DLPNO-CCSD(T)/CBS//B3LYP-D4 plus ωB97M-V/SMD solvation run on reaction in water with HCl and Sn(OH)3(OSn(OH)3) as reactants and SnCl(OH)3 and Sn(OH)4 as products, pure water as a continuum only, non-dissociated solutes at 1 mol/L (remark: checked against only a few measurements) finished: free energy of reaction ΔGr (T = 25 °C) = -60.8 kJ mol⁻¹
rev-vdW-DF2//r2SCAN+rVV10 run on amorphous WO3 with 4.1 OH per nm² (a model of tungsten's native oxide), reaction O-H* + Hf(NMe2)4 → O-Hf(NMe2)3* + HNMe2 (Hf(NMe2)4 = tetrakis(dimethylamido)hafnium) at a full inhibitor layer of (dimethylamino)trimethylsilane (bound by SiMe3(NMe2) + H* → SiC3H9* + C2H7N; 2.7 per nm²), 1.46 nm² cell (remark: not checked against measurements; a surface atom is drawn up, over an unknown barrier; from a constrained structure, not a true saddle; one patch of a glass that a learned potential made; the true top may be higher) finished: transition-state energy relative to the separated reactants = 2.70 eV, ΔE‡ (from the adsorbed state) = 3.27 eV, ETS(inhibited) − ETS(uninhibited), each at its best site = 3.80 eV
TASK on r2SCAN geometries run on crystalline silicon (Fd-3m) with 7.7×10²⁰ cm⁻³ of tellurium impurities occupying 1.56% of the lattice sites, periodic dopants in charge state q = 0, undoped lattice parameters from r2SCAN, w/o SOC (remark: the same calculation in HSE06 missed its lab check) finished: electron effective mass from the plasma frequency (undoped host, rigid bands, same n) = 0.360 m_e, bare plasma energy for the same number of electrons in the rigid bands of the undoped host = 2.44 eV
DFT-LDA run on wz-Al0.67Sc0.33N:Ca,Ti with 2.08% Ca and 2.08% Ti as percentages of all cation sites, zero stress, one Al30Sc16TiCaN48 special quasirandom structure (SQS), single-domain (remark: not checked against measurements) finished: piezoelectric coefficient e33 = 2.99 C/m², piezoelectric coefficient e31 = -0.78 C/m², piezoelectric coefficient e15 = -0.26 C/m², piezoelectric modulus e31,f of a laterally clamped film = -3.19 C/m²
r2SCAN+rVV10 run on ZnCl2(s) (Pna21), etch reaction ZnCl2(s) + 2 CH3CN(g) → ZnCl2(CH3CN)2(g) finished: overall reaction energy per atom removed = 0.36 eV
HSE06 on r2SCAN+rVV10 geometries run on slab model of the tetragonal Hf0.5Zr0.5O2 (001) surface (P42/nmc, free-standing, 6 cation layers), indexed on a 3.6 × 3.6 × 5.2 Å cell, Hf and Zr in alternate planes, in-plane lattice relaxed, with areas as cut, bare (remark: not checked against measurements) finished: polymorph energy of the bulk from which the slab was cut, measured from the monoclinic (P21/c) bulk = 124.3 meV per cation
r2SCAN+rVV10 run on amorphous HfO2 with 6.7 OH per nm², carrying the product of MoF6 → MoF5* + F* (with one of the surface's O pulled off it and onto the Mo in the product's settled form), H2 adsorbed, 1.19 nm² cell (remark: not checked against measurements; one patch of a glass that a learned potential made; the precursor's own reaction is doubtful) finished: E_ads of the molecule (negative = bound) = -0.08 eV
HSE06 on r2SCAN geometries run on amorphous indium gallium zinc oxide with an atomic ratio of In:Ga:Zn = 10:1:1, Ga atom (bonded to 4 O; 3.49 Å from the defect) at an O vacancy holding two H (charge +2; as one H on metal and a hydroxyl; the missing O was bonded to 2 In, 1 Ga and 1 Zn; nearest metals In at 2.1 Å, Zn at 2.2 Å, In at 2.2 Å, Ga at 2.4 Å and Ga at 3.7 Å) (remark: such values missed their lab check; a learned potential made the glass) finished: C_Q (e²qQ/h) of ⁷¹Ga = -14.0 MHz
LC-ωPBE-D3(BJ)/SMD//B3LYP-D4 run on Si–N bond-breaking reaction between HF and SiF3-NHSiH3 (silicon nitride in the cluster approximation) under aqueous conditions, 1 M etchant, 3 more waters treated explicitly, associative channel (remark: this method missed its lab check) finished: G(reactant complex) − G(separated reactants) at 25 °C = 29.4 kJ mol⁻¹, Gibbs free energy of the first transition state (Si-F bond formation and 2 H transfers) relative to the separated reactants at 25 °C = 34.9 kJ mol⁻¹, G_rel of the 1st intermediate (adduct, T = 25 °C, referenced to separated reactants) = -2.3 kJ mol⁻¹, Gibbs free energy change from the isolated reactants to the second transition state (involving 2 H transfers) at 25 °C = -1.6 kJ mol⁻¹, Gibbs free energy change from the separated reactants to the second intermediate, an adduct, at 25 °C = -23.0 kJ mol⁻¹, free energy of the Si–O bond-forming transition state TS3 relative to the isolated reactants at 25 °C = -8.9 kJ mol⁻¹
HSE06 on r2SCAN+rVV10 geometries run on HfO2 (polar orthorhombic Pca2₁) doped with Y on 6.25% of the cation sublattice and charge-balanced by vacancies on 1.56% of O sites, no applied stress, Hf30Y2O63 quasirandom supercell (one configuration), homogeneous reversal via polar-spacer layer interchange (remark: another path to the same state is lower) finished: theoretical E_gap (at the transition state) = 5.13 eV
B2GP-PLYP-D3(BJ)//ωB97X-D3(BJ) run on the gas-phase dissociation WF2Cl4 → WF2Cl3 + Cl (remark: not checked against measurements) finished: dissociation energy at 0 K = 2.55 eV
RPBE run on MeSH adsorbed on bare RuAl(110), coverage 1.00 per nm², reacted: split into CH3S (on Ru) and H (on Ru), 1 S-H bond opened (remark: the same calculation in r2SCAN+rVV10 missed its lab check; other products may be lower) finished: adsorption energy of the reacted state relative to the gas-phase molecule (negative if exothermic) = -2.00 eV